Simulation summary

Formula, Space group, System, Functional, Result
rhombohedral Al₃N₇Sc₄, R3̄m, -, DFT (PBEsol), formation energy per atom -1.72 eV atom⁻¹
KNaTe, Pnma, "(001) surface, 9.2 Å film", MACE-MPA-0 (machine-learned potential), surface energy σ 0.29 J/m²
rhombohedral BiNaS₂, R3̄m, "(112̄0) face, 4.0 Å thick film", DFT (PBEsol), electron affinity χ 2.59 eV
trigonal MgO₂Zn, P3m1, "(112̄0) face, 4.9 Å thick film", HSE06@PBE, E_vac − E_VBM 7.12 eV
α-BW, -, -, rev-vdW-DF2, DOS near EF (about ±0.4 eV) 0.313 states/eV per atom
monoclinic B₂CoNi, C2/m, "(100) face, 3.6 Å thick film", DFT (PBEsol), surface energy σ 2.52 J/m²
In5PAs4, I-4m2, "(100) surface, 8.6 Å film", r2SCAN meta-GGA, mean nearest-neighbour distance 2.599 Å; extent of the slab's atomic coordinates along the surface normal 7.089 Å; min. internuclear distance 2.526 Å
C15 Al₂Sc, Fd3̄m, "substitutional titanium on the scandium site, substituted fraction x = 1/8", rSCAN, DOS near EF (about ±0.4 eV) 0.497 states/eV per atom